[PBE] GdInGa2O6 [Cm, no. 8]: mean distance from the Gd site to its 6 nearest neighbours = 2.326 Å